When MoReS2Te2 (Cm) is calculated with HSE12s, the computed band gap E$_g$ is 0.00 eV.

When the (010) face of CdHg$_2$Te$_3$ (Cc) (t$_{film}$ = 13.8 Å) is calculated with HSE06 hybrid DFT (remark: doubtful: it includes the strain energy of another functional's geometry), the E$_{surf}$ is 0.18 J/m².

We ran PET-MAD-S 1.6 (machine-learned potential) on the (11-20) face of Mg$_2$B (P-3m1) (t$_{film}$ = 9.4 Å) and found that its E$_{surf}$ is 1.20 J/m².

We ran r2SCAN meta-GGA on ScInCrF$_6$ (C2) and found that its largest local spin magnetic moment μ$_{spin}$ is 3.296 μB.

When substitutional titanium on the hafnium site (TiHf) in ScHfTe$_4$ (P2/m) (on 1 of 4 sublattice sites) is calculated with r²SCAN+SOC (remark: doubtful: it includes the strain energy of another functional's geometry), the energy of substitution is 0.60 eV.

When the (11-20) surface of Ge5SSe3Te (R3m) (7.9 Å film) is calculated with HISS, the computed band gap E$_g$ is 1.46 eV.

We ran HSE06 hybrid DFT on SrCaSnPbTe4 (P2/m) and found that its average volume per atom is 34.5 Å³/atom.

When the (0001) surface of Y4Zr3O12 (R-3) (8.8 Å film) is calculated with DFT-LDA, the ionization potential (IP) is 7.07 eV.

When a neutral O vacancy in RbO8 (P4/mmm) (36-atom cell, O-rich) is calculated with r²SCAN+D4, the formation energy E$_f$ is 1.26 eV.

We ran DFT (PBEsol) on Ni5Ge (C2/m) and found that its formation energy is -0.19 eV atom⁻¹.

We ran r2SCAN meta-GGA on the (0001) face of Ba$_3$RhC$_3$N$_3$ (P6$_3$/m) (t$_{film}$ = 5.7 Å) and found that its ionization potential (IP) is 1.83 eV.

When neutral antisite tantalum on the aluminum sublattice (TaAl) in YTaAl (P4/nmm) (simulation box of 24 atoms) is calculated with r²SCAN+SOC, the electronic density of states near the Fermi level (within about 0.4 eV) is 0.863 states/eV per atom.

When the (10-10) face of Ga$_6$P$_5$As (P31m) (t$_{film}$ = 11.6 Å) is calculated with HISS, the ionization potential (IP) is 6.03 eV.

We ran r²SCAN+rVV10 on substitutional lutetium on the magnesium site (LuMg) in orthorhombic MgSiN$_2$ (on 1 of 8 sublattice sites) and found that its M$_{tot}$ per cell is 1 μB and its largest local spin magnetic moment μ$_{spin}$ is 0.152 μB.

When V$_2$Fe$_4$Ni$_3$Pt$_3$ (I4/mmm) is calculated with DFT (PBEsol), the density is 12.26 g/cc, the average nearest-neighbor distance ⟨d$_{NN}$⟩ is 2.569 Å, the lattice parameter along the a axis is 3.633 Å, the lattice constant c is 22.30 Å, the average distance between Pt and its 12 nearest neighbours is 2.589 Å and the average distance between Ni and its 12 nearest neighbours is 2.589 Å.

We ran PBEsol+SOC on CaV$_2$O$_5$ (Pmmn) (remark: not the ground state) and found that its largest local spin magnetic moment μ$_{spin}$ is 0.965 μB and its largest single-atom μ$_{orb}$ (magnitude) is 0.018 μB.

When Sc substituting for Ca in a sheet of CaS2O6 (1 in 4) is calculated with DFT-LDA, the ionization potential (IP) is 2.79 eV.

When a neutral Pt-on-Nb antisite in HfNbPtS6 (P3m1) (36-atom cell) is calculated with DFT-LDA, the electronic density of states near the Fermi level (within about 0.4 eV) is 0.231 states/eV per atom.

We ran DFT-LDA on the (11-20) face of MgPbSSe (P-6m2) (t$_{film}$ = 8.0 Å) and found that its EA is 3.72 eV.

We ran HSE12 on the (100) face of TaNb$_2$Si$_2$ (P4/mbm) (t$_{film}$ = 13.4 Å) and found that its electronic density of states near the Fermi level (within about 0.2 eV) is 0.310 states/eV per atom.

We ran HSEsol on the (110) face of VCu$_3$O$_6$ (Cmc2$_1$) (t$_{film}$ = 13.2 Å) and found that its total magnetic moment per atom is 0.20 μB/atom.

We ran r2SCAN meta-GGA on the (010) face of Ca$_3$Ni$_2$Sn$_4$ (C2/m) (t$_{film}$ = 6.8 Å) and found that its work function φ is 3.75 eV.

We ran HSE12s on SrMg$_4$La$_5$ (P4/mmm) and found that its electronic density of states near the Fermi level (within about 0.4 eV) is 0.990 states/eV per atom.

When a neutral cesium-site vacancy (VCs) in Cs$_2$RhF$_4$Cl$_2$ (I4/mmm) (simulation box of 36 atoms) is calculated with HSE06 hybrid DFT (remark: doubtful), the computed largest gap near E$_F$ is 1.729 eV.

We ran MACE-MPA-0 (machine-learned potential) on ordered Sr$_3$Si$_{0.5}$Ge$_{0.5}$O (Pmn2$_1$) and found that its transverse sound velocity v$_t$ of the polycrystalline aggregate is 2.789 km s⁻¹ and its Θ$_D$ (elastic) is 311.3 K.

When the (110) face of LaRhGe (I4$_1$md) (t$_{film}$ = 4.6 Å) is calculated with rev-vdW-DF2 (remark: doubtful: it includes the strain energy of another functional's geometry), the E$_{surf}$ is 1.20 J/m².

When Ir8Te9S3 (P1) is calculated with DFT (PBEsol), the mixing enthalpy with respect to Pbcn Ir$_2$S$_3$ and Pbcn Ir$_2$Te$_3$ is 107.1 meV per atom.

We ran r2SCAN meta-GGA on a neutral Pt-on-Si antisite (site 4 of 8) in Ti6PtNiSi8 (Pm) (32-atom cell, from the pure elements) and found that its formation energy E$_f$ is -0.74 eV.

When the (001) face of CoCu$_2$ (P2/m) (t$_{film}$ = 6.2 Å) is calculated with DFT (PBEsol), the electronic density of states near the Fermi level (within about 0.2 eV) is 1.119 states/eV per atom, the spin polarization near E$_F$ is -69.27 % and the largest local spin magnetic moment μ$_{spin}$ is 1.587 μB.

When Zn substituting for Ag in chalcopyrite AgAlSe2 (I-42d) (1 in 10) is calculated with SOGGA, the energy of substitution is 0.62 eV.

When the (010) face of ordered Al$_{0.8}$Ga$_{0.2}$P$_{0.6}$As$_{0.4}$ (Cm) (t$_{film}$ = 3.9 Å) is calculated with DFT (PBEsol), the EA is 3.79 eV.

When the (010) face of ordered Bi$_2$S$_{2.5}$Se$_{0.5}$ (C2/m) (t$_{film}$ = 4.0 Å) is calculated with MS1, the computed minimum direct band gap is 1.555 eV.